According to RPBE//rev-vdW-DF2, the loss of Cl from Al(CH₃CH(CH₂)CH₃)Cl* forming Al(CH₃CH(CH₂)CH₃)* and Cl* over Ni₂Al₃(101̄1) (Al-terminated) (remark: the top lies below the separated reactants or products) has an activation barrier from the adsorbed reactant of -0.04 eV. According to r2SCAN+rVV10//rev-vdW-DF2, Si(CH₃)₃* dissociation into Si(CH₃)₂* and CH₃* on Co(0001) (remark: the same calculation in rev-vdW-DF2 missed its lab check) has an activation barrier from the adsorbed reactant of 0.48 eV. At the r2SCAN+rVV10//rev-vdW-DF2 level, Ir(CH₂CHCH₂)₃(ads) → Ir(CH₂CHCH₂)₂(CH₂CHCH)(ads) + H(ads) on the Ir(100) surface (remark: the same calculation in rev-vdW-DF2 missed its lab check) shows an activation barrier from the adsorbed reactant of 0.54 eV and an energy of the transition state relative to the gas-phase reactant of -1.68 eV. At the r2SCAN+rVV10//rev-vdW-DF2 level, dissociation of adsorbed C₂H₅ into adsorbed CH₃ and CH₂ on Al/Cu-terminated η2-CuAl(001) (axis setting b < c < a) (remark: the same calculation in rev-vdW-DF2 missed its lab check) shows an activation barrier from the adsorbed reactant of 2.35 eV. At the RPBE//rev-vdW-DF2 level, the SiFN(CH₃)₂* → SiN(CH₃)₂* + F* elementary reaction on Si-terminated ZrSi₂ ((021) facet, axes c < a < b) (remark: the barrier may be too low, as DFT didn't follow the whole path) shows an activation barrier from the adsorbed reactant of 0.46 eV. According to r2SCAN+rVV10//rev-vdW-DF2, the reaction Ni(tmeda)Cl2* → Ni(tmeda)Cl* + Cl* on Al/Ni-terminated NiAl(110) precovered with 21.9 Ni per nm² (1.64 nm² cell, tmeda: tetramethylethylenediamine) (remark: the same calculation in rev-vdW-DF2 missed its lab check on clean surfaces' barriers; may include the slab's own magnetism; the program warned about an electronic state; an adsorbed state may be short-lived; may be bound too weakly, as this method favours another spin; further bonds break past the saddle) has an activation barrier from the adsorbed reactant of 0.05 eV. At the optB88-vdW//rev-vdW-DF2 level, the reaction Rh(cod)(Cp)* → Rh(cyclo[CCH2CH2CHCHCH2CH2CH])(Cp)* + H* on Rh(211) precovered with 7.9 NH per nm² (1.78 nm² cell, cod: 1,5-cyclooctadiene) (remark: the same calculation in rev-vdW-DF2 missed its lab check on clean surfaces' barriers) shows an activation barrier from the adsorbed reactant of 1.45 eV and an energy of the transition state relative to the gas-phase reactant of 0.22 eV. At the RPBE//rev-vdW-DF2 level, the reaction CHCHC* → CHC* + CH* on Si/Ti-terminated Ti5Si3(0001) (remark: the program warned about an electronic state) shows an activation barrier from the adsorbed reactant of 1.34 eV. At the optB88-vdW//rev-vdW-DF2 level, the elementary step HCOOH* → HCO* + OH* on the Ru(0001) surface precovered by acetylacetonate (2.5 per nm²) (1.59 nm² cell, acac: acetylacetonate) (remark: the same calculation in rev-vdW-DF2 missed its lab check on clean surfaces' barriers) shows an activation barrier from the adsorbed reactant of 0.08 eV. According to r2SCAN+rVV10//rev-vdW-DF2, the surface step Al(CH₃)₂Cl(ads) → Al(CH₃)Cl(ads) + CH₃(ads) on Al/Rh-terminated RhAl(110) with a preadsorbed CH₃ coverage of 7.9 nm⁻² (1.01 nm² cell) (remark: the same calculation in rev-vdW-DF2 missed its lab check on clean surfaces' barriers) has an activation barrier from the adsorbed reactant of 2.11 eV and an energy of the transition state relative to the gas-phase reactant of 1.38 eV. According to rev-vdW-DF2, the reaction Co(iPr-dad)2* → Co(CH3CH(CH3)NCHCNCH(CH3)CH3)(iPr-dad)* + H* on Co/Si-terminated CoSi(100) precovered with 10.2 H per nm² (1.56 nm² cell, iPr-dad: 1,4-diisopropyl-1,4-diazabutadiene) (remark: this method missed its lab check on clean surfaces' barriers) has an activation barrier from the adsorbed reactant of 1.55 eV. At the r2SCAN+rVV10//rev-vdW-DF2 level, the reaction Co(tmeda)Cl2* → Co(tmeda)Cl* + Cl* on Si-terminated CoSi2(111) (tmeda: tetramethylethylenediamine) (remark: the same calculation in rev-vdW-DF2 missed its lab check) shows an activation barrier from the adsorbed reactant of 0.07 eV and an energy of the transition state relative to the gas-phase reactant of -2.23 eV. According to r2SCAN+rVV10//rev-vdW-DF2, MoOCl₄* dissociation to MoOCl₃* + Cl* over Si-precovered, Si-terminated tetragonal MoSi₂(112) (16.9 adatoms/nm²) (1.24 nm² cell) (remark: the same calculation in rev-vdW-DF2 missed its lab check on clean surfaces' barriers; the surface itself rearranges; the layer rearranges into a lower form than its reference; the layer has a lower arrangement that the search missed; the barrier may be too high, as the path starts above the reactants' lowest state; the saddle has no imaginary mode on a rigid slab; counts from the reactant's rearranged layer; the saddle is mainly another motion than the bond's breaking) has an activation barrier from the adsorbed reactant of 0.63 eV. At the rev-vdW-DF2 level, adsorbed AlCl₂I → adsorbed AlCl₂ + adsorbed I on θ-CuAl₂(101) with Al/Cu termination (remark: this method missed its lab check) shows an activation barrier from the adsorbed reactant of 0.12 eV and an energy of the transition state relative to the gas-phase reactant of -1.58 eV. According to r2SCAN+rVV10//rev-vdW-DF2, the reaction Ti(N(CH3)2)2Cl* → Ti(N(CH3)2)2* + Cl* on Si/Ti-terminated C54-TiSi2(131) (axes a < b < c) (remark: the same calculation in rev-vdW-DF2 missed its lab check; the barrier may be too low, as DFT didn't follow the whole path) has an activation barrier from the adsorbed reactant of 1.02 eV. According to optB88-vdW//rev-vdW-DF2, the bond-breaking step (CH₃)₃CNH₂* → CH₃C(CH₂)(CH₃)NH₂* + hydrogen adatom on molybdenum (110) with a preadsorbed CH₂CHCH₂ density of 2.7 nm⁻² (1.12 nm² cell) (remark: the same calculation in rev-vdW-DF2 missed its lab check on clean surfaces' barriers) has an activation barrier from the adsorbed reactant of 0.72 eV and an energy of the transition state less that on the clean surface, both relative to the gas of 0.35 eV. At the rev-vdW-DF2 level, CH₃NCH₂* dissociation into CH₃NCH* + H* on ScSi(010) (Sc/Si termination, c < a < b setting) (remark: this method missed its lab check) shows an activation barrier from the adsorbed reactant of 0.72 eV and an energy of the transition state relative to the gas-phase reactant of -1.02 eV. According to r2SCAN+rVV10//rev-vdW-DF2, the reaction step Ta(CH₃O)₄(NH₂)(ad) → Ta(CH₃OH)(CH₃O)₃(NH)(ad) over ε-TaN(101̄1) with nitrogen termination (remark: the same calculation in rev-vdW-DF2 missed its lab check; a bond is so stretched that an adsorbate may be little more than its pieces) has an activation barrier from the adsorbed reactant of 1.31 eV. At the RPBE//rev-vdW-DF2 level, SiH₃N(C(CH₃)(NCH(CH₃)₂))(CH(CH₃)₂)* → iPr-amd* + SiH₃* on Ni/Si-terminated NiSi(010) (axes b < a < c) (iPr-amd: N,N'-diisopropylacetamidinate) (remark: a lower, chelated state may have been missed; the surface itself rearranges; the barrier may be too low, as DFT didn't follow the whole path; may include a sideways shift of the top layer, which this method favours) shows an activation barrier from the adsorbed reactant of 0.43 eV. According to RPBE//rev-vdW-DF2, the reaction AlH3(N(CH3)3)* → AlH3* + N(CH3)3* on Pt(111) (remark: the path may rise further; it probably has a faster way to split; only an estimate, as no saddle converged; further bonds break past the saddle; the reactant is unbound in this method, so this means little) has an activation barrier from the adsorbed reactant of 0.38 eV. At the RPBE//rev-vdW-DF2 level, the reaction Ti(CH3CH(CH2)CH3)CpCl2* → Ti(CH3C(CH2)CH3)CpCl2* + H* on Al-terminated γ-TiAl(110) (remark: may include the slab's own magnetism; the barrier may be far too high, as the path may not begin at the reactant's lowest pose; further bonds break past the saddle) shows an activation barrier from the adsorbed reactant of 0.68 eV. At the RPBE//rev-vdW-DF2 level, loss of SiH₃ from adsorbed Si₃H₈, giving SiH₃SiH₂* and SiH₃*, on Si-terminated NiSi₂(111) already carrying 7.8 CO per nm² (1.15 nm² cell) (remark: the surface itself rearranges; the layer rearranges into a lower form than its reference; an adsorbed state may be short-lived; the layer has a lower arrangement that the search missed; counts from the reactant's rearranged layer; the top may be too high, as its layer is in a higher form than the reactant's; the layer is metastable; only an estimate, as no saddle converged; the reactant is unbound in this method, so this means little) shows an activation barrier from the adsorbed reactant of 2.54 eV. According to rev-vdW-DF2, *Mo(NH₃)I₂ → *Mo(NH₂)(HI)I on β-Mo₂N(001) (Mo/N termination) (remark: this method missed its lab check; the barrier may be far too high, as the path may not begin at the reactant's lowest pose; only an estimate, as no saddle converged) has an activation barrier from the adsorbed reactant of 2.45 eV. According to RPBE//rev-vdW-DF2, Al(CH₃)₂F* → Al(CH₃)₂* + F* on Al/Ru-terminated RuAl(110) has an activation barrier from the adsorbed reactant of 0.72 eV and an energy of the transition state relative to the gas-phase reactant of -0.09 eV.